Calculations on YInN2 [Pna21, No. 33] with r2SCAN yield a modulus of elasticity in shear of 32 GPa and an elastic modulus (E) of 88 GPa.
With r2SCAN, we obtain for Ca2BiMnO6 [Cmc21, No. 36] a modulus of elasticity in shear of 33 GPa and an elastic modulus (E) of 85 GPa.